First-principles data

Ru$_2$AlSi (Fm$\bar{3}$m) by DFT-HSE06 -> formation energy -0.92 eV per atom
Au$_3$BiS$_4$ (I$\bar{4}$2m) by DFT-PBEsol -> formation energy 0.05 eV per atom
Ti$_2$MoAlC$_2$ (P6$_3$mc) by DFT-HSE06 -> formation energy -0.76 eV per atom
CsAuO2 (C2/m) by DFT-HSE06 (remark: doubtful: two programs disagree under PBEsol) -> formation energy -0.62 eV per atom
Mg6CdZn (I4/mmm) by mBEEF -> formation energy -0.04 eV per atom
CaTi$_2$Ir$_2$ (I4/mmm) by r²SCAN-L -> formation energy -0.78 eV per atom
CdZn$_4$S$_2$Te$_3$ (R3m) by DFT-PBEsol -> formation energy -0.50 eV per atom
TaMoRuPt (Pmmm) by OFR2 -> formation energy -0.36 eV per atom
ZrSn$_2$S$_2$Se$_4$ (P3m1) by DFT-HSE06 (remark: doubtful: it includes the strain energy of another functional's geometry) -> formation energy -0.77 eV per atom
Sc$_3$As$_2$S (P$\bar{3}$m1) by TM -> formation energy -1.65 eV per atom
Cd$_2$SrO$_3$ (P$\bar{3}$m1) by DFT-PBEsol -> formation energy -1.65 eV per atom
Cu2HgSnTe4 (I-42m, #121) by DFT-r2SCAN -> formation energy -0.19 eV per atom
CsBrF$_6$ (cesium hexafluorobromate(V)) (R$\bar{3}$m) by SevenNet-0 (machine-learned potential) -> formation energy -1.53 eV per atom
MoW$_3$O$_{12}$ (Pm) by DFT-r2SCAN -> formation energy -2.25 eV per atom
RbNaMg$_2$P$_2$ (P4mm) by TPSS -> formation energy -0.67 eV per atom
Cd$_3$In$_2$GaSb$_3$S$_3$ (Cm) by MACE-MPA-0 (machine-learned potential) -> formation energy -0.35 eV per atom